Calculated properties

bare (-111) surface of monoclinic HfO₂, surface Hf atom (bonded to 6 O, and to I of the adsorbate; 1.3 Å below the adsorbate-free surface's top heavy atom; one of 4 alike) beside reacted SiI4 (split into I3Si (on Hf and O) and I (on Hf)), adsorption density 0.76 nm⁻² / r2SCAN+rVV10 (remark: other products may be lower) / shortest bond length Hf-O 2.07 Å / longest bond length Hf-O 2.21 Å / bond length Hf-I (to the adsorbate) 2.94 Å